Relaxed structures from a DFT study of the reaction Si2H6* → SiH3SiH2* + H* on Si-terminated tetragonal WSi2(112) precovered with 18.5 W per nm²

They can include metastable forms and reference structures, such as a clean host or a free molecule. Learned potentials proposed many of the starting structures, and made any amorphous part.

A slab (Si60W47), relaxed in rev-vdW-DF2 with the first 48 atoms held:
107
Lattice="12.8777 0 0 -3.2607 9.6582 0 0 0 27.5" pbc="T T F"
Si 3.079 3.092 6
Si 9.518 3.092 6
Si -0.154 6.311 6
Si 6.285 6.311 6
Si 3.051 9.531 6
Si 9.49 9.531 6
Si 5.51 2.3 6.67
Si 11.949 2.3 6.67
Si 2.276 5.519 6.67
Si 8.715 5.519 6.67
Si -0.957 8.739 6.67
Si 5.482 8.739 6.67
W 1.479 1.485 7.322
W 7.918 1.485 7.322
W 4.685 4.705 7.322
W 11.124 4.705 7.322
W 1.451 7.924 7.322
W 7.89 7.924 7.322
Si 3.887 0.671 7.973
Si 10.326 0.671 7.973
Si 0.654 3.89 7.973
Si 7.093 3.89 7.973
Si 3.86 7.109 7.973
Si 10.299 7.109 7.973
Si 3.085 3.098 8.643
Si 9.524 3.098 8.643
Si -0.148 6.317 8.643
Si 6.29 6.317 8.643
Si 3.057 9.537 8.643
Si 9.496 9.537 8.643
W 5.493 2.283 9.294
W 11.932 2.283 9.294
W 2.26 5.503 9.294
W 8.699 5.503 9.294
W -0.973 8.722 9.294
W 5.465 8.722 9.294
Si 1.462 1.468 9.946
Si 7.901 1.468 9.946
Si 4.668 4.688 9.946
Si 11.107 4.688 9.946
Si 1.435 7.907 9.946
Si 7.874 7.907 9.946
Si 3.893 0.676 10.616
Si 10.332 0.676 10.616
Si 0.66 3.896 10.616
Si 7.099 3.896 10.616
Si 3.866 7.115 10.616
Si 10.304 7.115 10.616
W 3.063 3.085 11.276
W 9.516 3.087 11.263
W -0.144 6.311 11.321
W 6.271 6.298 11.267
W 3.056 9.535 11.32
W 9.472 9.533 11.285
Si 11.933 2.29 11.931
Si 8.708 5.528 11.889
Si 5.465 8.705 11.92
Si 5.482 2.277 11.97
Si 2.265 5.494 11.961
Si -0.991 8.715 12.014
Si 11.113 4.727 12.55
Si 1.457 1.482 12.6
Si 7.938 1.484 12.624
Si 4.676 4.674 12.581
Si 1.467 7.927 12.637
Si 7.873 7.918 12.567
W 3.868 0.64 13.196
W 10.335 0.688 13.212
W 7.107 3.927 13.17
W 10.262 7.119 13.222
W 0.654 3.925 13.255
W 3.874 7.101 13.263
Si 3.1 3.046 13.945
Si 9.518 3.104 13.851
Si -0.128 6.323 13.925
Si 9.474 9.541 13.935
Si 3.131 9.568 13.947
Si 6.244 6.247 13.968
Si 8.622 5.564 14.429
Si 5.484 8.582 14.516
Si 11.832 2.467 14.569
Si 2.341 5.379 14.823
Si 6.293 2.438 15.021
W 10.966 4.801 15.145
Si -0.583 9.119 15.064
W 1.351 1.621 15.169
W 4.785 4.577 15.189
W 7.859 7.819 15.215
W 1.694 8.012 15.275
W 8.498 1.265 15.377
W 4.218 1.522 15.934
W 11.096 0.687 16.119
W 8.135 3.829 16.178
W 0.449 4.16 16.16
W 3.928 6.909 16.311
W -0.761 6.966 16.328
W -2.731 8.834 16.363
W 6.441 0.134 16.53
W 6.624 6.045 16.748
W 9.348 6.27 16.775
W 10.619 3.037 16.931
W 5.758 8.623 16.927
W 2.821 3.6 16.959
W 5.577 3.466 17.272
W 1.54 6.175 17.286
W 2.405 0.643 17.543
W 0.354 1.97 17.572
